At the ωB97M-V//ωB97X-D3(BJ) level, the bimolecular gas-phase exchange TaH₂(CH₃)Cl₂ + SiH₄ → TaH₃Cl₂ + SiH₃CH₃ (remark: not checked against measurements) shows an activation enthalpy at 298 K relative to the separated reactants on the singlet surface of 82.1 kJ mol⁻¹.
According to PW6B95-D3(BJ)//ωB97X-D3(BJ), the gas-phase abstraction Rh(EtCp)(CO)2 + O → Rh(cyclo[C(CH2CH2)CHCHCHCH])(CO)2 + OH (remark: the same calculation in ωB97M-V missed its lab check on activation energies; the saddle lies below the separated products) has an activation enthalpy ΔH‡ at 298 K for the triplet pathway from isolated reactants of -35.6 kJ mol⁻¹.